tetragonal zirconium digermanide (No. 139) was studied in HSE06 (remark: doubtful: it includes the strain energy of another functional's geometry), where its energy relative to the P6222 phase equals 224.7 meV/atom. tetragonal Mg$_2$Ni (No. 140) was studied in revTPSS (remark: doubtful: it includes the strain energy of another functional's geometry), where its energy relative to the P6222 phase equals 7.45 meV/atom.